DFT results

Crystal  Space group  Theory  Result
Th2B2C3  #58  DFT-r2SCAN  D_calc 9.02 g/cm^3; energy relative to the most stable decomposition products -23 meV per atom; cohesive energy (E_coh) 7.27 eV/atom; D(EF) 0.18 per eV per atom
CuCr2O7  #1  r²SCAN+U  D_calc 3.47 g/cm^3; energy relative to the most stable decomposition products 25 meV per atom